DFT results

crystal	space group	case	theory	remark	result
Ge1 Pd4 Si2 Sn1 Zr4	Pm	-	DFT (r2SCAN)	-	harmonic mean of the directional hole effective masses 0.519 m₀
C3 N5 Nb5 V3	P3m1	O_N (site 3 of 5), 20% O substitution	DFT (r2SCAN)	-	DOS near EF (about ±0.4 eV) 0.377 states/eV per atom
Ag2 Al1 Y3	P4/mmm	-	SCAN+rVV10	-	DOS near EF (about ±0.4 eV) 0.569 states/eV per atom
Au3 Pd4 Ti1	C2/m	In_Au (next to 4 Au and 8 Pd), 1 of 12 replaced	DFT (r2SCAN)	-	energy of substitution -1.21 eV
TaNb14Rh	P4/mmm	neutral Nb vacancy (site 3 of 5), 32-atom cell, from the pure elements	PET-OMAD-S (machine-learned potential)	-	E_form 2.78 eV
Ge1 Ni4 Si1 (100) surface	Pmn2_1	film thickness 7.5 Å	EV93	-	vacuum work function 4.38 eV
CsCl-type IrAl	-	Au_Al, 1 of 16 replaced	v2-sregTM	-	DOS near EF (about ±0.4 eV) 0.192 states/eV per atom
Ga2 In1 P3	C2	-	PBEsol+D3(BJ)	doubtful: it includes the strain energy of another functional's geometry	formation energy per atom -0.27 eV/atom
Pb2CdO2BrCl	P-1	-	B3PW91	-	calculated VBM–CBM gap 3.61 eV
MgCd5S6	R3	neutral F interstitial, 24-atom cell, from the pure elements	hybrid DFT (HSE06)	doubtful: it includes the strain energy of another functional's geometry	E_form -1.01 eV
Al1 V3 W2 (101) surface	P4/mmm	film thickness 11.7 Å	DFT (PBEsol)	-	surface energy 3.23 J/m^2
Nb1 Ti3 (010) surface	Amm2	film thickness 7.9 Å	vdW-DF-cx	-	vacuum work function 2.81 eV